r²SCAN predicts that a substitutional Hg impurity at the Au site (Hg_Au) in Li-Au-Cd compound Li2AuCd [Fm-3m] (25% Hg-doped) (remark: doubtful) has a N(E) within ~0.4 eV of EF of 0.319 states/eV per atom.
GGA-PBE gives N substituting for C in rock-salt TaC [Fm-3m] (1 in 16) a N(E) within ~0.4 eV of EF of 0.293 states/eV per atom.
PBE+D3(BJ) gives a neutral Mo vacancy (V_Mo) in niobium molybdenum sulfide (NbMoS4) [P-3m1] (36-atom host supercell) a N(E) within ~0.4 eV of EF of 0.422 states/eV per atom.
r²SCAN gives a substitutional Sc impurity at the Ti site (Sc_Ti) (14-fold site) in Ti-Ta-Ru-Cu compound Ti3Ta3Ru4Cu2 [P-3m1] (16.7% Sc-doped) a N(E) within ~0.4 eV of EF of 0.491 states/eV per atom.
GGA-PBEsol gives fluorite-type PtGa2 [Fm-3m] (remark: doubtful) a N(E) within ~0.4 eV of EF of 0.439 states/eV per atom.
r2SCAN+rVV10 predicts that Nb substituting for Ta in BaTaS3 [P63/mmc] (25% Nb) (remark: doubtful) has a N(E) within ~0.4 eV of EF of 0.239 states/eV per atom.
RPBE gives a neutral Al vacancy (V_Al) (site 1 of 4) in Nb-Al compound Nb3Al5 [Pmmm] (32-atom host supercell) a N(E) within ~0.4 eV of EF of 0.516 states/eV per atom.
GGA-PBE gives a neutral Pt vacancy (V_Pt) in Fe-Pt-Hg compound FePt2Hg [P4/mmm] (32-atom host supercell) a N(E) within ~0.4 eV of EF of 0.642 states/eV per atom, a spin polarization around the Fermi energy of -47.23 %, a M_tot per cell of 28.53 μ_B and a largest on-site spin moment of 3.150 μ_B.
GGA-PBEsol predicts that a substitutional Ga impurity at the Si site (Ga_Si) in strontium aluminum silicide (SrAl2Si2) [P-3m1] (1 out of 12) has a N(E) within ~0.4 eV of EF of 0.206 states/eV per atom.
GGA-PBEsol gives a neutral interstitial C atom (C_i) in Ir-Ag-Cu-Al compound IrAgCuAl9 [P4mm] (24-atom host supercell) a N(E) within ~0.4 eV of EF of 0.338 states/eV per atom.
GGA-PBEsol gives the Al-Ni compound AlNi [C2/m] a N(E) within ~0.4 eV of EF of 0.418 states/eV per atom.
GGA-PBEsol predicts that lithium iron germanide (LiFe6Ge4) [R-3m] has a N(E) within ~0.4 eV of EF of 0.765 states/eV per atom, a spin polarization around the Fermi energy of -51.58 % and a largest on-site spin moment of 1.597 μ_B.
rev-vdW-DF2 gives Pt2SeSTe2 [P3m1] (remark: doubtful) a N(E) within ~0.4 eV of EF of 0.370 states/eV per atom.
GGA-PBE gives a neutral Ru-on-Mn antisite (next to 4 Mn and 4 Si) in inverse Heusler Mn2RuSi [F-43m] (32-atom cell) (remark: doubtful) a N(E) within ~0.4 eV of EF of 0.481 states/eV per atom, a spin polarization around the Fermi energy of 78.56 %, a M_tot per cell of 17.05 μ_B and a largest on-site spin moment of 2.646 μ_B.
GGA-PBEsol gives a substitutional Ti impurity at the Zr site (Ti_Zr) in Zr-V-Fe compound Zr2V3Fe [R-3m] (1 out of 8) a N(E) within ~0.4 eV of EF of 0.981 states/eV per atom.
GGA-PBE gives a neutral Zr antisite on the Hg site (Zr_Hg) in Zr-Cu-Hg compound Zr4CuHg [P4/mmm] (24-atom host supercell) a N(E) within ~0.4 eV of EF of 0.937 states/eV per atom.
r2SCAN+rVV10 gives O substituting for N (site 3 of 3) in Hf2Zr3N5 [R-3m] (20% O) a N(E) within ~0.4 eV of EF of 0.321 states/eV per atom.
GGA-PBE predicts that Ga3AsSb2 [P3m1] (remark: doubtful) has a N(E) within ~0.4 eV of EF of 0.054 states/eV per atom.
GGA-PBEsol predicts that Al4P3Sb [R3m] has a N(E) within ~0.4 eV of EF of 0.059 states/eV per atom.
GGA-PBEsol predicts that a substitutional Ta impurity at the Ir site (Ta_Ir) in rutile iridium oxide (1 out of 8) has a N(E) within ~0.4 eV of EF of 0.405 states/eV per atom.
GGA-PBE gives hafnium zirconium nitride (HfZrN2) [P4/nmm] a N(E) within ~0.4 eV of EF of 0.298 states/eV per atom.
GGA-PBEsol predicts that a neutral B vacancy (V_B) (site 1 of 2) in hafnium zirconium molybdenum boride (HfZr2MoB8) [Pmmm] (24-atom host supercell) has a N(E) within ~0.4 eV of EF of 0.189 states/eV per atom.
r²SCAN predicts that a neutral Sn-on-Si antisite (site 6 of 6) in Sn2Si3 [Cm] (30-atom cell) has a N(E) within ~0.4 eV of EF of 0.111 states/eV per atom.
DFT-LDA predicts that a substitutional Zr impurity at the Ti site (Zr_Ti) in titanium niobium silicide (TiNbSi4) [F222] (25% Zr-doped) has a N(E) within ~0.4 eV of EF of 0.286 states/eV per atom.